Calculated properties

initially bare diamond(100), with symmetric dimers (2×1), after adsorbing 15.8 HF per nm², reaction HF(g) → HF(surface, split or whole), 1.01 nm² slab cell | r2SCAN+rVV10 (remark: this method missed its lab check on metals; r2SCAN+rVV10's magnetism here may be an artefact) | average reaction energy from zero to this coverage -1.86 eV | mean ΔE_rxn from 11.9 nm⁻² up to this coverage -0.45 eV
amorphous Ga2O3, Ga atom (with a share of the trapped electrons; neighbours O at 1.89, 1.90 and 1.93 Å; nearest metal Ga at 2.52 Å; 4.05 Å from the defect) at an O vacancy holding one H (charge -1; as H on metal; the missing O was bonded to 3 Ga; nearest metals Ga at 2.0 Å, Ga at 2.0 Å, Ga at 2.6 Å, Ga at 2.7 Å and Ga at 3.0 Å) | r2SCAN ΔSCF (remark: not checked against measurements; a learned potential made the glass; metals trap two of the electrons; without the cell's charged background, about 0.2 eV higher per unit of positive charge) | EB(Ga 2p) − ⟨EB(Ga 2p, defect-free film)⟩ -0.71 eV
cubic GaAs, V_As–H_i center, N↑ − N↓ equivalent to 0 μB at q = +2 and 1 μB at q = +1, higher-lying local minimum at q = +1 | r2SCAN meta-GGA (remark: one charge is never the lowest (negative U); such energies were too low in their lab check) | vertical optical transition energy for electron ionization at q = +1 0.94 eV | E_opt (vertical), hole photoionization to the valence band from charge +2 0.91 eV
hydroxylated (101) face of α-cristobalite SiO2 with 4.9 OH nm⁻² present as single silanols, band of the Hf-O stretch of O bonded to C and Hf (mixed with the bend of OH bonded to Hf and Si; one mode per cell) at the reacting site after the step O-HfCl3* + MeOH → O-HfCl2(OMe)* + HCl (earlier: HfCl4 binds at O-H and loses Cl as HCl), 1.6 nm² per periodic cell | rev-vdW-DF2 (remark: not checked against measurements; the product may have lower forms; less sure, as it couples to atoms that were held) | integrated IR absorption intensity per cell, polarised along the surface normal 1.6 km/mol
conversion of HfF2* and H* to HfF* and HF* on the Si-terminated (210) facet of HfSi (unit cell with b < c < a) | harmonic transition-state theory on r2SCAN+rVV10//rev-vdW-DF2 (remark: the same calculation in rev-vdW-DF2 missed its lab check on barriers) | log10 k_fwd (s⁻¹ per site, unit coverages) at 200 °C -15.3 | log10 k_fwd (s⁻¹ per site, unit coverages) at 300 °C -10.1 | log10 k_fwd (s⁻¹ per site, unit coverages) at 400 °C -6.4 | log10 of the reverse reaction rate per site in s⁻¹ at unit coverages and 300 °C 10.9
bare monoclinic ZrO2(-111), Si atom (bonded to 2 H and 2 N, and to O of the surface) of intact adsorbed SiH2(NHtBu)2, coverage 0.75 per nm² | r2SCAN ΔSCF on r2SCAN+rVV10 geometries (remark: not checked against measurements) | core-level Si 2p3/2 binding-energy shift (relative to Si bonded to 2 H and 2 N in gaseous SiH2(NHtBu)2) 0.28 eV | initial-state part of the Si 2p3/2 shift (relative to Si bonded to 2 H and 2 N in gaseous SiH2(NHtBu)2) 1.74 eV | final-state (screening) part of the Si 2p3/2 shift (relative to Si bonded to 2 H and 2 N in gaseous SiH2(NHtBu)2) -1.46 eV
cleavage of the Si–C bond in Si(OH)3-CH3, a molecular model of low-k organosilicate glass, by the HF2⁻ ion in water, associative pathway, 4 additional explicit waters, etchant concentration 1 mol/L | ωB97M-V/SMD//B3LYP-D4 (remark: this method missed its lab check) | E_elec(RC) rel. to isolated reactants -52.9 kJ/mol | electronic energy of transition state 1 (silicon–fluorine bond formation) referenced to the infinitely separated reactants 4.0 kJ/mol | electronic energy of the adduct intermediate relative to the separated reactants -17.3 kJ/mol | electronic energy of TS2 (Si-C bond cleavage and H transfer) relative to the separated reactants 89.0 kJ/mol | electronic energy of the product complex relative to the isolated reactants -150.4 kJ/mol
Ni_Ti defect at a depth of 0.6 Å in Si/Ti-terminated C54-TiSi2(131), indexed with a < b < c | RPBE on rescaled rev-vdW-DF2 geometries (remark: the same calculation in rev-vdW-DF2 missed its lab check on pure metals) | formation energy of substitutional Ni with respect to elemental solid Ti and ferromagnetic bulk Ni 0.82 eV | segregation energy relative to the equivalent site 4.6 Å below the surface (negative if this site is favored) -0.80 eV
SiC (P63mc), indium on the silicon sublattice at the Si core of a vacancy-type Frank partial, 4H, 1/4[0001] Burgers vector, ⟨11-20⟩ line, (0001) fault, lowest core configuration found, one defect per 12.3 Å of dislocation line | dielectric-dependent r2SCAN hybrid on r2SCAN geometries (remark: the same calculation in r2SCAN missed its lab check in Si; the clean core has a lower form, which was corrected for) | Eb to the dislocation (Eb > 0 attractive), EF at midgap, q_core = 0, q_bulk = -1 2.12 eV
the aqueous cleavage of the Si-N bond of Si(OH)3-NHSiH3 (a cluster model of silicon nitride) by water (helped by H2SO4), 3 further explicit waters, etchant at 1 mol/L, its parts already together, associative path | r2SCAN-D4/SMD//B3LYP-D4 (remark: this method missed its lab check; ωB97M-V's Si-N barriers are far below those from measured etch rates) | activation free energy at 25 °C (largest rise from the reactants or any earlier minimum) 20.5 kJ/mol | lg(k/s⁻¹) per bond from Eyring theory at 25 °C and c(preassociated etchant) = 1 mol/L 9.2
Al2SbAs (P-4m2), N_i defect, ordered alloy, under the most favorable growth conditions for the defect, Δμ_N = -2.87 eV relative to the elemental phase | r2SCAN+rVV10 with HSE06 band edges (remark: a lower state may be missing; the defect may not keep this charge in a larger cell; not checked against measurements) | energy of formation for net charge +2 with the electron chemical potential at the VBM 4.07 eV
Si(CH3)3(OH)(ads) → Si(CH3)3(ads) + OH(ads) on W(110) | harmonic transition-state theory on optB88-vdW//rev-vdW-DF2 (remark: the same calculation in rev-vdW-DF2 missed its lab check on barriers) | log10(kf/s⁻¹) at 200 °C 4.0 | log10(kf/s⁻¹) at 300 °C 5.2 | log10(kf/s⁻¹) at 400 °C 6.1 | log10 of the reverse reaction rate per site in s⁻¹ at unit coverages and 300 °C 2.9 | log10 of the fraction of gas-phase collisions with the surface that lead to reaction at 300 °C -2.2
amorphous GaZnO_x (Ga/Zn = 1/2), O atom (bonded to 1 Ga and 3 Zn at 1.88 to 2.07 Å), no defects, quench #7 | r2SCAN with semicore states (remark: such values missed their lab check; a learned potential made the glass) | ¹⁷O C_Q -2.46 MHz
SiMe3(NMe2) adsorbed on fluorinated α-Al2O3(1-102), with 8.2 terminal F and 8.2 bridging F per nm², molecular adsorption, coverage 0.82 nm⁻² | r2SCAN+rVV10 (remark: the surface is metastable, as it has a lower form; a bond of the surface opens) | slab deformation energy 2.47 eV | molecular deformation energy on adsorption 0.44 eV | interaction energy of the deformed adsorbate and surface -5.18 eV | ΔEc,nl on adsorption (nonlocal dispersion term) -0.40 eV
interstitial H in amorphous In-Ga-Sn-Zn oxide (In:Ga:Sn:Zn = 2:1:1:2), averaged over sites | HSE06 hybrid DFT (remark: a learned potential made the glass; not checked against measurements; leaves out levels buried in the valence band, so may be too shallow; some of its traps are shallow in r2SCAN, and may ionise in a larger cell) | filled Kohn-Sham defect level relative to the conduction band minimum, charge -1, as a hydroxyl beside two trapped electrons -0.71 eV
pristine anatase TiO2(101), ordered monolayer of the phosphonic acid C12H24F3O3P (R-PO(OH)2 → RPO3H* + H*, R = 12,12,12-trifluorododecyl, H* on a surface anion), coverage 3.88 molecules nm⁻², 3 per surface cell | rev-vdW-DF2 (remark: this kind of calculation missed its lab check; such tilts were far too large; protons moved, so the layer isn't quite the equation's product) | average tail tilt angle from the surface normal 46 deg
gas-phase insertion pathway from SiCl(CH3)3 + GeH2 to CH3GeH2SiCl(CH3)CH3 | transition-state theory with Eckart tunneling on PW6B95-D3(BJ)//ωB97X-D3(BJ) (remark: the same calculation in ωB97M-V missed its lab check on rates; may be far slower at low pressure) | common logarithm of the high-pressure limiting rate coefficient in cm³ molecule⁻¹ s⁻¹ at 100 °C -24.3 | common logarithm of the high-pressure limiting rate coefficient in cm³ molecule⁻¹ s⁻¹ at 200 °C -22.2 | common logarithm of the high-pressure limiting rate coefficient in cm³ molecule⁻¹ s⁻¹ at 300 °C -20.8 | common logarithm of the high-pressure limiting rate coefficient in cm³ molecule⁻¹ s⁻¹ at 400 °C -19.7
an N vacancy with added H near the interface of Al2O3 on GaN(0001), 0.9 Å into the GaN from interface 2, the N face, (000-1), of GaN against Al2O3 | HSE06 hybrid DFT (remark: one site in one model; not checked against measurements) | Eb(H) at constant q = 0 (vs. free H atom, Eb > 0 means bound) 2.38 eV
Ni2Si (Pnma), V_Si–S complex, sulfur with 9 Ni in its first coordination shell | r2SCAN meta-GGA (remark: not checked against measurements; the small cell strains the interstitial, raising its energy) | interstitial S–vacancy binding energy without zero-point correction (positive = attractive) 4.64 eV | interstitial S–vacancy binding energy including zero-point energy (positive = attractive) 4.65 eV
V_N–H pair near the Si3N4/GaN heterointerface on the polar faces, N-face GaN(000-1)/Si3N4, interface no. 2, 6.0 Å on the GaN side | HSE06 hybrid DFT (remark: one site in one model) | net magnetic moment (spin only) in charge state 0 0.00 Bohr magnetons | H–Ga bond length, the shortest bond of the H atom, in charge state 0 1.675 Å | IAO partial charge on H (charge state 0) -0.18 e
surface reaction N2O(ads) → NO(ads) + N(ads) on Cp-covered Ru(0001) (1.9 Cp nm⁻²), slab cell with a surface area of 1.59 nm² | RPBE//rev-vdW-DF2 (remark: not checked against measurements) | reaction energy at infinite separation of the adsorbed species -2.03 eV
bare Mo(110) surface, Zn atom (bonded to 2 C, and to 4 Mo of the surface) of intact adsorbed ZnMe2, θ = 0.89 nm⁻² | r2SCAN ΔSCF on r2SCAN+rVV10 geometries (remark: not checked against measurements; at best metastable, as a reacted form is lower) | core-level Zn 2p3/2 binding-energy shift (relative to Zn bonded to 2 C in gaseous ZnMe2, after adding the adsorbate-free surface's work function) -2.84 eV | initial-state part of the Zn 2p3/2 shift (relative to Zn bonded to 2 C in gaseous ZnMe2, after adding the adsorbate-free surface's work function) 0.79 eV | final-state (screening) part of the Zn 2p3/2 shift (relative to Zn bonded to 2 C in gaseous ZnMe2, after adding the adsorbate-free surface's work function) -3.63 eV
Ge(111) with 100% of its topmost atoms present as Ge–H (one H each), gain peak (mostly the antisymmetric deformation of CH3 bonded to N; the higher in wavenumber of 2 such) in the infrared difference spectrum (after less before, reacting groups only, field normal to the surface, 20 cm-1 line width) of the step Ge-H* + Hf(NMe2)4 → Ge-Hf(NMe2)3* + HNMe2, 1.2 nm² per periodic cell | r2SCAN+rVV10 (remark: not checked against measurements; the product may have lower forms) | IR intensity gain per cell, expressed as a single line of equal peak height 7.5 km/mol
BF3 on bare La2O3(0001) in its hexagonal polymorph, molecular adsorption, coverage 0.83 nm⁻² | rev-vdW-DF2//r2SCAN+rVV10 (remark: not checked against measurements) | adsorbate binding energy Eb (more negative = stronger binding) -2.29 eV